HSE06 hybrid DFT gives Ga$_{2}$PbSe$_{2}$Te$_{2}$ (Cccm, orthorhombic) (remark: without LO-TO splitting) a highest phonon wavenumber at q = 0 (without LO–TO splitting) of 266 cm⁻¹.
PET-OMat-S (machine-learned potential) predicts that Ca3Ni2O5 (Cmmm) (remark: without LO-TO splitting) has a highest phonon wavenumber at q = 0 (without LO–TO splitting) of 607 cm⁻¹.